Formula	Space group	Functional	Mean distance from P to its nearest neighbour [Å]	Mean distance from As to its nearest neighbour [Å]
ordered Cs2Sb1.5AsP0.5	#8	PBE	2.277	2.281